Calculations on WNi2 (space group Cmcm) with HSE06 (remark: doubtful: it includes the strain energy of another functional's geometry) yield a ΔHf of 0.05 eV/atom.

Calculations on TaRhRu2 (space group I-4m2) with PBEsol yield a lowest zone-centre optic mode frequency (negative when imaginary) of 141.3 cm⁻¹, an e-ph resistivity at 300 K (I ∥ ab) of 18.23 μΩ-cm, a ρc (phonon-limited, 300 K) of 18.51 μΩ-cm and an electronic mean free path at T = 300 K of 4.601 nm.